At the r2SCAN level, a Zn atom (bonded to 4 O at 1.92 to 2.03 Å) in amorphous indium-zinc oxide (1:2 In:Zn) (pristine, quenched model 4) (remark: such values missed their lab check; a learned potential made the glass) shows a quadrupole coupling C_Q of ⁶⁷Zn of 20.3 MHz and a field-gradient asymmetry η of 0.85. According to r2SCAN, a Zn atom (bonded to 4 O at 1.87 to 1.99 Å) in amorphous gallium-zinc oxide (2:1 Ga:Zn) (pristine, quenched model 8) (remark: such values missed their lab check; a learned potential made the glass; the sign means little, as η is near 1) has a quadrupole coupling C_Q of ⁶⁷Zn of 20.2 MHz and a field-gradient asymmetry η of 0.95. According to r2SCAN, a Zn atom (bonded to 4 O; 2.94 Å from the defect) at an O vacancy (charge +2; the missing O was bonded to 1 Ga and 2 Zn; nearest metals Zn at 2.3 Å, Zn at 2.4 Å, Ga at 2.5 Å, Zn at 2.9 Å and Ga at 3.0 Å) in a-InGaZnO (In:Ga:Zn = 1:3:6) (remark: such values missed their lab check; a learned potential made the glass) has a quadrupole coupling C_Q of ⁶⁷Zn of 29.5 MHz and a field-gradient asymmetry η of 0.72. At the r2SCAN level, a Zn atom (bonded to 4 O; 2.38 Å from the defect) at interstitial H (charge -1; as a hydroxyl; nearest metals Zn at 2.4 Å, Zn at 2.5 Å, Zn at 2.5 Å, Zn at 2.6 Å and Ga at 2.8 Å) in amorphous gallium-zinc oxide (1:5 Ga:Zn) (remark: such values missed their lab check; a learned potential made the glass; metals trap two of the electrons, and in HSE06 such forms are almost never as stable as charge +1; includes a lasting rearrangement of the glass; the sign means little, as η is near 1) shows a quadrupole coupling C_Q of ⁶⁷Zn of -14.9 MHz and a field-gradient asymmetry η of 0.96. At the r2SCAN level, a Zn atom (bonded to 4 O; 3.40 Å from the defect) at an O vacancy holding one H (charge -1; as H on metal; the missing O was bonded to 3 In; nearest metals In at 2.1 Å, In at 2.6 Å, In at 2.6 Å, Ga at 2.6 Å and Ga at 3.1 Å) in a-InGaZnO (In:Ga:Zn = 2:1:3) (remark: such values missed their lab check; a learned potential made the glass; the structure isn't a minimum in HSE06; it may ionize in a larger cell; metals trap two of the electrons, and in HSE06 such forms are almost never as stable as charge +1) shows a quadrupole coupling C_Q of ⁶⁷Zn of -25.9 MHz and a field-gradient asymmetry η of 0.89. According to r2SCAN, a Zn atom (bonded to 5 O; to 4 O without the defect; 2.45 Å from the defect) at interstitial H (charge -1; as a hydroxyl; nearest metals Zn at 2.5 Å, Ga at 2.5 Å, Ga at 2.5 Å, Ga at 2.6 Å and Ga at 2.8 Å) in amorphous gallium-zinc oxide (5:1 Ga:Zn) (remark: such values missed their lab check; a learned potential made the glass; metals trap two of the electrons; includes a lasting rearrangement of the glass) has a quadrupole coupling C_Q of ⁶⁷Zn of -18.5 MHz and a field-gradient asymmetry η of 0.54. At the r2SCAN level, a Zn atom (bonded to 5 O at 1.99 to 2.20 Å) in amorphous In-Ga-Zn oxide (In:Ga:Zn = 5:1:3) (defect-free, quenched sample 5) (remark: such values missed their lab check; a learned potential made the glass; the sign means little, as η is near 1) shows a quadrupole coupling C_Q of ⁶⁷Zn of -17.5 MHz and a field-gradient asymmetry η of 0.97. At the LAK on r2SCAN geometries level, a Zn atom (bonded to 4 O; 3.73 Å from the defect) at an O vacancy (charge +2; the missing O was bonded to 1 In and 2 Zn; nearest metals Zn at 2.1 Å, Zn at 2.1 Å, In at 2.5 Å, In at 3.4 Å and Zn at 3.5 Å) in amorphous indium-zinc oxide (1:1 In:Zn) (remark: such values missed their lab check; a learned potential made the glass) shows a quadrupole coupling C_Q of ⁶⁷Zn of 17.3 MHz. According to r2SCAN, a Zn atom (bonded to 4 O; 1.73 Å from the defect) at an O vacancy (charge +2; the missing O was bonded to 1 In and 3 Zn; nearest metals Zn at 1.7 Å, Zn at 1.9 Å, Zn at 2.5 Å, In at 2.7 Å and Zn at 3.3 Å) in amorphous indium-zinc oxide (1:5 In:Zn) (remark: such values missed their lab check; a learned potential made the glass; includes a lasting rearrangement of the glass) has a quadrupole coupling C_Q of ⁶⁷Zn of 11.0 MHz and a field-gradient asymmetry η of 0.61. At the r2SCAN level, a Zn atom (bonded to 3 O; to 4 O without the defect; 2.08 Å from the defect) at an O vacancy (charge 0; the missing O was bonded to 1 In and 3 Zn; nearest metals In at 1.8 Å, Zn at 1.9 Å, Zn at 2.1 Å, Zn at 2.7 Å and Zn at 3.7 Å) in a-InGaZnO (In:Ga:Zn = 5:1:6) (remark: such values missed their lab check; a learned potential made the glass) shows a quadrupole coupling C_Q of ⁶⁷Zn of 27.7 MHz and a field-gradient asymmetry η of 0.44. At the LAK on r2SCAN geometries level, a Zn atom (bonded to 4 O; 3.94 Å from the defect) at an O vacancy (charge +2; the missing O was bonded to 3 In and 1 Zn; nearest metals In at 2.2 Å, In at 2.4 Å, Zn at 2.7 Å, In at 2.7 Å and Zn at 2.9 Å) in a-InGaZnO (In:Ga:Zn = 3:1:1) (remark: such values missed their lab check; a learned potential made the glass) shows a quadrupole coupling C_Q of ⁶⁷Zn of 14.9 MHz. According to LAK on r2SCAN geometries, a Zn atom (bonded to 4 O; 3.00 Å from the defect) at an O vacancy holding two H (charge 0; as two H on metals; the missing O was bonded to 2 Ga and 1 Zn; nearest metals Zn at 1.7 Å, Ga at 2.3 Å, Ga at 2.3 Å, Zn at 3.4 Å and Ga at 3.4 Å) in amorphous gallium-zinc oxide (1:2 Ga:Zn) (remark: such values missed their lab check; a learned potential made the glass) has a quadrupole coupling C_Q of ⁶⁷Zn of 16.9 MHz.